Formula, Symmetry, Case, Functional, Remark, ⁹¹Zr dipolar hyperfine term T (A∥ = a_iso + 2T) [MHz]
ordered Hf0.5Zr0.5O2, Pc, "Rh_{Hf}, polar orthorhombic phase, Hf and Zr in alternate (001) planes, charge -2, spin 1/2, about C1 symmetry, nucleus: Zr with 7 O at 1.96 to 2.29 Å, 3.49 Å from the atom with the most spin", PBEsol on HSE06 geometries, hardly checked against measurements for such a metal; the isotropic part lacks core polarization, -0.74
monoclinic zirconium dioxide, P21/c, "F_{O}-Ti_{Zr} complex, charge -1, spin 1, on the O site with 3 Zr at a mean 2.09 Å, about C1 symmetry, nucleus: Zr with 7 O at 2.09 to 2.27 Å, 3.28 Å from the atom with the most spin", HSE, hardly checked against measurements for such a metal; the isotropic part lacks core polarization, -0.56